Relaxed structures from a DFT study of the aqueous equilibrium [Co(C2H4NO2)2(H2O)2] + C2H4NO2⁻ ⇌ [Co(C2H4NO2)3]⁻ + 2 H2O; ligand, in any protonation state: glycinate

They can include metastable forms and fragments. Learned potentials proposed many of the starting structures.

A dissolved species (6 C, 1 Co, 12 H, 3 N and 6 O atoms, charge -1, quartet), relaxed in B3LYP-D4 in a continuum of water:
28
pbc="F F F"
Co -0.155 -0.169 0.103
N 0.592 -1.326 -1.555
C 1.931 -1.827 -1.218
C 2.109 -2.031 0.292
O 1.29 -1.434 1.062
O 3.068 -2.736 0.681
H -0.059 -2.103 -1.687
H 0.614 -0.818 -2.441
H 2.677 -1.075 -1.518
H 2.183 -2.763 -1.74
N 1.312 1.422 0.058
C 1.509 1.903 1.433
C 0.262 1.712 2.306
O -0.616 0.884 1.899
O 0.193 2.352 3.378
H 2.205 1.141 -0.35
H 0.952 2.176 -0.53
H 2.31 1.313 1.905
H 1.816 2.96 1.475
N -1.793 0.835 -0.887
C -3.053 0.31 -0.341
C -2.918 -1.135 0.156
O -1.742 -1.57 0.378
O -3.966 -1.791 0.345
H -1.76 1.851 -0.79
H -1.735 0.64 -1.889
H -3.339 0.913 0.535
H -3.885 0.366 -1.06

A dissolved species (6 C, 1 Co, 14 H, 3 N and 7 O atoms, charge -1, quartet), relaxed in B3LYP-D4 in a continuum of water:
31
pbc="F F F"
Co 0.119 0.172 -0.348
N -0.032 2.244 -0.964
C -0.629 2.27 -2.307
C -0.277 1.017 -3.117
O 0.16 0.009 -2.469
O -0.463 1.04 -4.352
H 0.905 2.652 -0.985
H -0.578 2.819 -0.319
H -1.726 2.28 -2.208
H -0.345 3.163 -2.886
N 0.002 -1.974 -0.187
C -1.352 -2.368 -0.605
C -2.392 -1.276 -0.324
O -1.959 -0.09 -0.126
O -3.599 -1.593 -0.336
H 0.703 -2.428 -0.774
H 0.18 -2.295 0.765
H -1.36 -2.526 -1.695
H -1.685 -3.306 -0.137
N 0.296 0.815 1.724
C 0.323 -0.176 2.809
C 1.636 -0.959 2.929
O 2.614 -0.645 2.186
O 1.66 -1.865 3.798
H -0.523 1.413 1.856
H 1.104 1.436 1.814
H -0.493 -0.899 2.658
H 0.151 0.296 3.793
O 2.326 0.04 -0.336
H 2.736 0.905 -0.487
H 2.497 -0.171 0.628

A dissolved species (6 C, 1 Co, 16 H, 3 N and 8 O atoms, charge -1, quartet), relaxed in B3LYP-D4 in a continuum of water:
34
pbc="F F F"
Co 0.307 -0.01 0.032
N -1.812 -0.079 0.463
C -2.411 0.993 1.271
C -2.497 2.344 0.555
O -2.847 3.323 1.259
O -2.262 2.397 -0.691
H -2.32 -0.161 -0.422
H -1.964 -0.97 0.944
H -1.826 1.123 2.191
H -3.442 0.738 1.576
N 0.262 -1.976 -0.863
C -0.103 -2.155 -2.277
C 0.973 -1.696 -3.269
O 0.653 -1.727 -4.483
O 2.109 -1.347 -2.829
H -0.401 -2.506 -0.291
H 1.171 -2.417 -0.695
H -1.028 -1.596 -2.485
H -0.309 -3.214 -2.509
N 0.95 -0.631 1.99
C 1.654 0.49 2.63
C 1.197 1.851 2.094
O 0.578 1.862 0.981
O 1.486 2.872 2.755
H 1.543 -1.461 1.977
H 0.122 -0.882 2.536
H 1.553 0.483 3.726
H 2.729 0.414 2.402
O -0.183 1.164 -1.746
O 2.43 0.004 -0.581
H 2.739 0.898 -0.789
H -0.429 0.723 -2.571
H 2.387 -0.485 -1.451
H -1.009 1.634 -1.43

A dissolved species (6 C, 1 Co, 12 H, 3 N and 6 O atoms, charge -1, quartet), relaxed in B3LYP-D4 in a continuum of water:
28
pbc="F F F"
Co -0.013 -0.059 -0.05
N 0.243 -0.501 2.051
C 0.529 -1.936 2.189
C 1.232 -2.514 0.955
O 1.804 -3.621 1.069
O 1.162 -1.843 -0.125
H 1.03 0.049 2.404
H -0.565 -0.244 2.62
H 1.127 -2.168 3.084
H -0.424 -2.481 2.284
N 1.777 1.107 -0.381
C 2.217 0.896 -1.767
C 1.051 0.565 -2.708
O -0.034 0.165 -2.176
O 1.241 0.675 -3.939
H 1.552 2.093 -0.23
H 2.531 0.883 0.269
H 2.893 0.027 -1.796
H 2.773 1.755 -2.173
N -1.451 1.549 0.11
C -2.743 1.067 -0.398
C -2.912 -0.448 -0.228
O -1.859 -1.136 -0.028
O -4.064 -0.925 -0.329
H -1.535 1.81 1.095
H -1.167 2.394 -0.388
H -2.796 1.264 -1.48
H -3.601 1.577 0.068

A dissolved species (6 C, 1 Co, 12 H, 3 N and 6 O atoms, charge -1, quartet), relaxed in B3LYP-D4 in a continuum of water:
28
pbc="F F F"
Co 0.032 0.09 -0.136
N 1.593 -1.099 0.8
C 1.365 -1.079 2.25
C 0.689 0.219 2.709
O 0.127 0.932 1.812
O 0.7 0.492 3.928
H 1.623 -2.059 0.454
H 2.5 -0.686 0.576
H 0.677 -1.897 2.516
H 2.287 -1.228 2.835
N -1.539 -1.321 0.343
C -2.778 -0.562 0.554
C -2.813 0.736 -0.264
O -1.705 1.175 -0.718
O -3.915 1.307 -0.411
H -1.639 -1.948 -0.459
H -1.342 -1.918 1.148
H -2.834 -0.262 1.613
H -3.685 -1.147 0.333
N 1.274 1.627 -1.023
C 1.195 1.504 -2.484
C 0.916 0.063 -2.926
O 0.456 -0.737 -2.046
O 1.122 -0.241 -4.121
H 2.237 1.493 -0.708
H 1.005 2.567 -0.729
H 2.1 1.867 -2.996
H 0.35 2.108 -2.849

A dissolved species (6 C, 1 Co, 14 H, 3 N and 7 O atoms, charge -1, quartet), relaxed in B3LYP-D4 in a continuum of water:
31
pbc="F F F"
Co -0.396 0.317 0.14
N -0.35 -1.567 -0.945
C 0.838 -2.427 -0.855
C 1.043 -3.088 0.512
O 0.105 -3.042 1.365
O 2.138 -3.678 0.685
H -1.181 -2.113 -0.702
H -0.479 -1.298 -1.923
H 0.8 -3.25 -1.591
H 1.732 -1.833 -1.092
N -2.227 0.852 -0.887
C -2.449 2.294 -0.708
C -1.849 2.813 0.605
O -2.216 3.933 1.019
O -0.981 2.077 1.182
H -2.993 0.321 -0.468
H -2.223 0.612 -1.88
H -3.513 2.573 -0.75
H -1.937 2.836 -1.518
N 1.481 0.302 1.204
C 2.584 0.641 0.292
C 2.103 1.307 -1.004
O 0.857 1.246 -1.274
O 2.96 1.838 -1.741
H 1.368 1.035 1.907
H 1.692 -0.554 1.719
H 3.337 1.292 0.763
H 3.1 -0.283 -0.01
O -1.352 -0.88 1.72
H -1.145 -0.538 2.602
H -0.845 -1.739 1.635

A dissolved species (6 C, 1 Co, 12 H, 3 N and 6 O atoms, charge -1, quartet), relaxed in B3LYP-D4 in a continuum of water:
28
pbc="F F F"
Co -0.035 -0.015 -0.15
N -1.308 0.624 1.485
C -0.708 1.825 2.08
C 0.818 1.849 1.926
O 1.33 1.071 1.054
O 1.47 2.645 2.635
H -1.37 -0.125 2.177
H -2.264 0.811 1.18
H -1.086 2.714 1.549
H -0.961 1.951 3.144
N 1.343 -0.164 -1.817
C 1.465 1.169 -2.422
C 0.193 2.008 -2.239
O -0.641 1.624 -1.354
O 0.059 3.032 -2.943
H 0.951 -0.827 -2.489
H 2.261 -0.528 -1.56
H 2.274 1.717 -1.913
H 1.718 1.134 -3.493
N 0.511 -1.955 0.648
C -0.687 -2.803 0.689
C -1.685 -2.436 -0.415
O -1.564 -1.283 -0.941
O -2.575 -3.264 -0.709
H 0.938 -1.893 1.573
H 1.217 -2.367 0.035
H -1.208 -2.636 1.645
H -0.457 -3.878 0.627

A dissolved species (6 C, 1 Co, 12 H, 3 N and 6 O atoms, charge -1, quartet), relaxed in B3LYP-D4 in a continuum of water:
28
pbc="F F F"
Co 0.024 -0.101 0.138
N 0.141 -0.682 -1.955
C 0.559 0.493 -2.732
C 1.434 1.45 -1.913
O 1.393 1.336 -0.644
O 2.107 2.305 -2.528
H -0.731 -1.062 -2.324
H 0.837 -1.426 -2.04
H 1.088 0.227 -3.66
H -0.337 1.065 -3.022
N 1.68 -1.256 0.91
C 2.28 -0.507 2.023
C 1.267 0.397 2.735
O 0.189 0.671 2.112
O 1.567 0.841 3.864
H 1.309 -2.148 1.245
H 2.389 -1.484 0.212
H 3.06 0.159 1.622
H 2.761 -1.16 2.768
N -1.825 0.971 -0.251
C -2.902 0.334 0.521
C -2.629 -1.15 0.796
O -1.42 -1.546 0.713
O -3.591 -1.876 1.126
H -2.037 0.934 -1.249
H -1.756 1.962 -0.014
H -2.97 0.819 1.507
H -3.887 0.435 0.041

A dissolved species (6 C, 1 Co, 12 H, 3 N and 6 O atoms, charge -1, doublet), relaxed in B3LYP-D4 in a continuum of water:
28
pbc="F F F"
Co -0.256 0.074 0.084
N 0.477 1.851 0.626
C 0.844 1.789 2.054
C -0.01 0.753 2.782
O -0.598 -0.109 2.04
O -0.067 0.766 4.027
H 1.275 2.161 0.069
H -0.26 2.547 0.482
H 1.889 1.455 2.138
H 0.764 2.766 2.554
N 1.594 -1.157 0.262
C 1.113 -2.516 0.521
C -0.297 -2.754 -0.029
O -1.012 -1.728 -0.292
O -0.695 -3.931 -0.164
H 2.107 -1.119 -0.62
H 2.245 -0.86 0.99
H 1.779 -3.3 0.127
H 1.043 -2.67 1.61
N -0.079 0.419 -1.888
C -1.399 0.478 -2.542
C -2.485 1.06 -1.627
O -2.255 1.067 -0.382
O -3.545 1.457 -2.173
H 0.492 -0.302 -2.333
H 0.418 1.3 -2.043
H -1.714 -0.547 -2.79
H -1.367 1.049 -3.482

A dissolved species (6 C, 1 Co, 14 H, 3 N and 7 O atoms, charge -1, doublet), relaxed in B3LYP-D4 in a continuum of water:
31
pbc="F F F"
Co -0.5 -0.065 0.166
N -1.537 -0.292 -1.517
C -1.755 -1.736 -1.737
C -1.731 -2.491 -0.409
O -2.198 -3.643 -0.344
O -1.182 -1.877 0.572
H -1.078 0.123 -2.331
H -2.437 0.186 -1.426
H -2.691 -1.944 -2.274
H -0.926 -2.133 -2.344
N -0.065 1.849 -0.254
C 1.155 2.142 -1.028
C 2.434 2.073 -0.185
O 3.518 1.964 -0.817
O 2.324 2.181 1.068
H -0.868 2.231 -0.759
H -0.021 2.383 0.619
H 1.112 3.165 -1.443
H 1.232 1.447 -1.873
N 0.591 -0.048 1.829
C 1.607 -1.114 1.783
C 2.124 -1.36 0.36
O 1.409 -0.943 -0.598
O 3.205 -1.989 0.237
H 0.024 -0.142 2.674
H 1.072 0.858 1.878
H 1.155 -2.058 2.125
H 2.458 -0.896 2.447
O -2.443 0.788 1.321
H -3.001 1.333 0.745
H -2.987 0.008 1.513

A dissolved species (6 C, 1 Co, 16 H, 3 N and 8 O atoms, charge -1, doublet), relaxed in B3LYP-D4 in a continuum of water:
34
pbc="F F F"
Co 0.241 0.093 0.618
N 1.16 1.852 0.576
C 0.412 2.789 1.434
C -0.328 2.024 2.529
O -0.485 0.767 2.319
O -0.76 2.626 3.528
H 1.284 2.23 -0.369
H 2.101 1.712 0.95
H -0.351 3.299 0.826
H 1.056 3.561 1.878
N 1.16 -0.536 -1.046
C 0.509 -0.267 -2.346
C 0.444 1.242 -2.625
O 1.502 1.902 -2.448
O -0.662 1.721 -3.002
H 2.09 -0.105 -1.066
H 1.342 -1.539 -0.973
H 1.08 -0.733 -3.167
H -0.498 -0.697 -2.342
N -0.729 -1.634 0.994
C -1.002 -2.706 0.022
C -2.143 -2.397 -0.952
O -2.289 -3.197 -1.909
O -2.885 -1.399 -0.715
H -1.62 -1.347 1.409
H -0.195 -2.038 1.768
H -0.094 -2.944 -0.549
H -1.29 -3.633 0.548
O 2.144 -0.755 1.819
O -1.688 0.989 -0.392
H 1.969 -0.617 2.763
H -2.185 0.141 -0.508
H 2.244 -1.715 1.731
H -1.533 1.312 -1.301

A dissolved species (6 C, 1 Co, 12 H, 3 N and 6 O atoms, charge -1, doublet), relaxed in B3LYP-D4 in a continuum of water:
28
pbc="F F F"
Co 0.181 0.18 0.755
N 0.484 -1.592 1.586
C -0.789 -2.038 2.189
C -1.64 -0.832 2.575
O -1.315 0.278 2.015
O -2.595 -0.967 3.357
H 1.205 -1.516 2.309
H 0.827 -2.289 0.92
H -1.359 -2.607 1.438
H -0.635 -2.692 3.06
N 1.935 0.13 -0.2
C 1.957 -0.469 -1.55
C 1.415 0.474 -2.632
O 1.384 1.71 -2.377
O 1.085 -0.058 -3.724
H 2.32 1.077 -0.273
H 2.596 -0.382 0.39
H 1.38 -1.402 -1.548
H 2.993 -0.717 -1.841
N -0.286 1.951 0.003
C -1.591 1.857 -0.679
C -1.801 0.479 -1.317
O -1.079 -0.472 -0.885
O -2.688 0.368 -2.195
H 0.427 2.197 -0.695
H -0.308 2.698 0.701
H -1.707 2.639 -1.444
H -2.394 1.993 0.061

A dissolved species (6 C, 1 Co, 14 H, 3 N and 7 O atoms, charge -1, doublet), relaxed in B3LYP-D4 in a continuum of water:
31
pbc="F F F"
Co -0.307 -0.289 0.289
N -0.185 0.7 -1.451
C -0.188 2.171 -1.289
C -0.636 2.64 0.103
O -0.722 1.776 1.023
O -0.858 3.869 0.239
H -0.993 0.423 -2.012
H 0.623 0.417 -2.008
H -0.824 2.652 -2.046
H 0.832 2.557 -1.436
N -2.26 -0.617 0.066
C -2.848 -0.869 1.396
C -1.792 -1.411 2.355
O -0.572 -1.223 2.005
O -2.14 -1.961 3.415
H -2.759 0.145 -0.398
H -2.377 -1.44 -0.531
H -3.709 -1.552 1.353
H -3.2 0.085 1.817
N 1.639 -0.143 0.789
C 2.707 0.406 -0.063
C 3.101 -0.47 -1.257
O 2.624 -1.64 -1.347
O 3.918 0.037 -2.065
H 1.918 -1.079 1.096
H 1.608 0.417 1.645
H 3.629 0.555 0.525
H 2.411 1.397 -0.432
O 0.13 -2.364 -0.765
H 0.146 -3.034 -0.066
H 1.086 -2.158 -0.95

A dissolved species (6 C, 1 Co, 12 H, 3 N and 6 O atoms, charge -1, doublet), relaxed in B3LYP-D4 in a continuum of water:
28
pbc="F F F"
Co 0.128 -0.096 0.192
N -1.784 -1.256 0.181
C -1.583 -2.321 1.166
C -0.105 -2.687 1.337
O 0.763 -1.838 0.943
O 0.182 -3.776 1.88
H -2.616 -0.709 0.405
H -1.935 -1.65 -0.748
H -2.148 -3.24 0.941
H -1.924 -1.968 2.152
N -0.581 1.682 -0.403
C -0.495 2.621 0.733
C -0.544 1.867 2.06
O -0.281 0.616 2.004
O -0.796 2.487 3.112
H -0.113 2.08 -1.22
H -1.558 1.554 -0.675
H -1.281 3.39 0.704
H 0.477 3.136 0.696
N 0.707 -0.679 -1.634
C 1.829 0.124 -2.153
C 2.734 0.663 -1.036
O 2.263 0.68 0.139
O 3.867 1.088 -1.372
H 0.996 -1.655 -1.537
H -0.061 -0.678 -2.309
H 1.422 1.003 -2.68
H 2.436 -0.437 -2.879

A dissolved species (6 C, 1 Co, 14 H, 3 N and 7 O atoms, charge -1, doublet), relaxed in B3LYP-D4 in a continuum of water:
31
pbc="F F F"
Co -0.293 -0.313 0.349
N -0.168 0.637 -1.414
C -0.155 2.112 -1.286
C -0.557 2.618 0.107
O -0.662 1.773 1.042
O -0.73 3.856 0.227
H -0.982 0.356 -1.964
H 0.634 0.333 -1.968
H -0.812 2.579 -2.033
H 0.862 2.487 -1.475
N -2.255 -0.607 0.15
C -2.834 -0.799 1.495
C -1.782 -1.343 2.458
O -0.562 -1.197 2.09
O -2.133 -1.855 3.536
H -2.739 0.153 -0.333
H -2.405 -1.445 -0.417
H -3.716 -1.456 1.484
H -3.15 0.179 1.889
N 1.66 -0.198 0.827
C 2.716 0.359 -0.034
C 3.074 -0.502 -1.25
O 2.613 -1.68 -1.325
O 3.848 0.022 -2.089
H 1.936 -1.142 1.111
H 1.648 0.344 1.694
H 3.652 0.484 0.537
H 2.423 1.359 -0.377
O 0.145 -2.424 -0.644
H 1.073 -2.193 -0.915
H -0.348 -2.499 -1.474

A dissolved species with 12 outer waters (6 C, 1 Co, 36 H, 3 N and 18 O atoms, charge -1, quartet), relaxed in B3LYP-D4 in a continuum of water:
64
pbc="F F F"
Co 0.262 -0.25 -0.254
N 1.554 -1.669 0.741
C 1.467 -1.468 2.189
C 1.148 -0.02 2.54
O 0.71 0.725 1.603
O 1.289 0.359 3.727
H 1.343 -2.639 0.502
H 2.506 -1.481 0.407
H 0.638 -2.07 2.596
H 2.38 -1.77 2.727
N -1.511 -1.299 0.387
C -2.641 -0.827 -0.421
C -2.457 0.621 -0.873
O -1.291 1.122 -0.802
O -3.46 1.234 -1.315
H -1.415 -2.312 0.307
H -1.689 -1.099 1.38
H -3.606 -0.912 0.102
H -2.714 -1.432 -1.338
N 1.729 0.96 -1.264
C 1.532 0.816 -2.71
C 0.944 -0.549 -3.07
O 0.362 -1.201 -2.139
O 1.043 -0.95 -4.251
H 2.653 0.608 -0.997
H 1.69 1.941 -0.986
H 2.456 0.966 -3.289
H 0.804 1.568 -3.055
O 1.555 3.377 1.286
H 1.395 2.416 1.4
H 0.74 3.664 0.82
O -1.033 3.696 0.136
H -1.354 3.426 1.022
H -1.05 2.834 -0.344
O -1.512 2.156 2.49
H -1.055 2.608 3.227
H -0.77 1.66 2.075
O 0.73 3.07 4.096
H 1.035 3.416 3.233
H 0.936 2.107 4.025
O 1.247 -3.794 -2.13
H 0.843 -2.905 -1.999
H 1.005 -3.984 -3.063
O 4.125 -0.815 -0.632
H 5.051 -0.877 -0.358
H 4.025 -1.47 -1.367
O -2.399 -0.45 3.214
H -1.791 -0.7 3.944
H -2.184 0.49 3.033
O -5.923 0.052 -1.521
H -6.491 0.749 -1.881
H -5.031 0.473 -1.441
O -0.556 -1.01 5.294
H -0.308 -1.944 5.372
H 0.205 -0.585 4.839
O 0.492 -3.564 -4.828
H 0.664 -2.602 -4.653
H 1.149 -3.818 -5.494
O -3.424 4.009 -1.4
H -2.625 4.152 -0.852
H -3.468 3.025 -1.44
O 3.697 -2.622 -2.649
H 3.502 -2.117 -3.454
H 2.848 -3.089 -2.444

A dissolved species with 12 outer waters (6 C, 1 Co, 36 H, 3 N and 18 O atoms, charge -1, quartet), relaxed in B3LYP-D4 in a continuum of water:
64
pbc="F F F"
Co 0.036 -0.701 -0.191
N 1.773 -1.73 0.559
C 1.859 -1.544 2.009
C 1.238 -0.224 2.457
O 0.408 0.33 1.654
O 1.535 0.229 3.582
H 1.763 -2.728 0.325
H 2.589 -1.305 0.111
H 1.283 -2.338 2.512
H 2.89 -1.6 2.393
N -1.305 -2.188 0.65
C -2.659 -1.956 0.134
C -2.887 -0.499 -0.272
O -1.854 0.227 -0.456
O -4.064 -0.109 -0.436
H -1.001 -3.141 0.448
H -1.29 -2.088 1.666
H -3.446 -2.254 0.843
H -2.801 -2.552 -0.781
N 1.046 0.814 -1.353
C 0.856 0.55 -2.784
C 0.524 -0.916 -3.068
O 0.108 -1.617 -2.086
O 0.647 -1.344 -4.237
H 2.039 0.753 -1.104
H 0.741 1.759 -1.12
H 1.727 0.837 -3.392
H -0.002 1.133 -3.153
O -1.907 2.369 4.82
H -0.958 2.58 4.613
H -2.399 3.17 4.588
O 0.713 2.767 4.184
H 0.999 1.833 4.014
H 0.701 3.147 3.282
O 3.515 2.493 1.437
H 4.012 3.285 1.184
H 2.56 2.758 1.39
O -2.181 0.369 2.866
H -1.314 0.407 2.417
H -2.129 1.068 3.555
O -0.121 4.129 -0.928
H 0.544 4.183 -1.631
H -0.851 3.567 -1.304
O 3.867 0.369 -0.268
H 4.629 0.561 -0.834
H 3.793 1.148 0.336
O 1.327 -4.693 -0.039
H 2.063 -5.254 -0.323
H 0.743 -4.617 -0.835
O -2.047 2.516 -1.894
H -1.935 1.671 -1.39
H -2.987 2.737 -1.718
O -0.394 -4.26 -2.136
H -0.091 -4.466 -3.045
H -0.279 -3.276 -2.109
O 0.584 -4.033 -4.779
H -0.064 -4.167 -5.487
H 0.567 -3.058 -4.597
O 0.844 3.024 1.387
H 0.57 2.077 1.408
H 0.488 3.405 0.548
O -4.72 2.465 -1.053
H -4.493 1.522 -0.836
H -5.403 2.407 -1.737
